We ran HSE06+D3 on rhombohedral Bi3GaS6 [R3m, #160] and found that its volume is 23 Å³ per atom.